When Sn in solid solution in titanium diboride [#191] (rich limits from the elemental reference phases or the onset of spontaneous vacancy formation, neglecting secondary compound phases) is calculated with r²SCAN (remark: this method missed its lab check; may not be converged with the cell's size; this route is in doubt), the equilibrium activation energy of diffusion by Ti vacancies, from its most stable site (Ti-rich) is 10.91 eV and the equilibrium activation energy of diffusion by Ti vacancies, from its most stable site (B-rich) is 7.02 eV. We ran RPBE on r2SCAN geometries on Os in solid solution in titanium nitride [#225] (rich limits from the elemental reference phases or the onset of spontaneous vacancy formation, neglecting secondary compound phases) (remark: the same calculation in r2SCAN missed its lab check) and found that its equilibrium activation energy of diffusion by Ti vacancies, from its most stable site (Ti-rich) is 4.70 eV, its equilibrium activation energy of diffusion by N vacancies, from its most stable site (Ti-rich) is 3.89 eV, its equilibrium activation energy of diffusion by Ti vacancies, from its most stable site (N-rich) is 2.94 eV and its equilibrium activation energy of diffusion by N vacancies, from its most stable site (N-rich) is 9.18 eV.